Computed values

clean TiN(100) surface, reaction [C4H9S]* + MoF6 → F* + [C4H9S]MoF5* at a full inhibitor layer of butanethiol (bound by BuSH → C4H9S* + ½ H2; 5.6 per nm²), in-plane cell area 1.78 nm², pressure of the gas 10 Pa by transition-state theory on r2SCAN+rVV10 (remark: not checked against measurements; from a constrained structure, not a true saddle; in the adsorbed product the ligand only bridges to the surface; other bonds change too; the reference layer relaxed to a lower form; the top may be a constrained point on the way into the layer; with estimated vibrations) -> log10 of the reverse rate constant in s⁻¹ (400 °C) -4.5
glassy InGaZnO4, O atom (bonded to 4 Zn; 2.90 Å from the defect) at an O vacancy holding two H (charge 0; as two H on metals; the missing O was bonded to 3 In and 1 Zn; nearest metals In at 2.1 Å, In at 2.3 Å, Zn at 2.3 Å, In at 2.4 Å and Zn at 2.9 Å) by HSE06 on r2SCAN geometries (remark: such values missed their lab check; a learned potential made the glass; includes a lasting rearrangement of the glass) -> quadrupole coupling C_Q of ¹⁷O 3.00 MHz
polar o-HfO2 (110) (bulk Pmn2_1, free-standing slab, 5 cation layers), hkl in the 3.4 × 5.1 × 3.8 Å cell setting, 2 H2O/47 Å² adsorbed on each face by r2SCAN+rVV10 (remark: not checked against measurements; sensitive to the arrangement of H; the k-mesh can miss a band edge) -> electron affinity (from the bulk band edge, face with the higher vacuum level) 2.57 eV, electron affinity (from the bulk band edge, face with the lower vacuum level) 2.54 eV
hydroxylated β-Ga2O3(010), with 5.8 terminal OH and 5.8 bridging OH per nm², etch step *Ga + *OH + HF(g) → *Ga-F + H2O(g) (HF turning OH into H2O), lateral cell size: 1.37 nm² by r2SCAN+rVV10 -> zero-point correction to the activation barrier (from the adsorbed state) -0.01 eV, zero-point correction to the transition-state energy (relative to the separated reactants) 0.04 eV, zero-point correction to the adsorption energy before reaction 0.05 eV, zero-point correction to the reaction energy (from the separated reactants to the separated products) 0.00 eV